Computed values

CdI2-type SiS2 (P-3m1), +3% biaxial strain in the (0001) plane by DSH → calculated electronic band gap 2.6 eV
KAg₂RhF₆ (R3̄) by DFT-HSE06 → calculated electronic band gap 3.8 eV
NaAlS₂ (I4̄m2) by B3PW91 → calculated electronic band gap 3.9 eV
ordered Zn₀.₂₅Hg₀.₇₅S (I4̄2m) by DFT-HSE06 → calculated electronic band gap 1.0 eV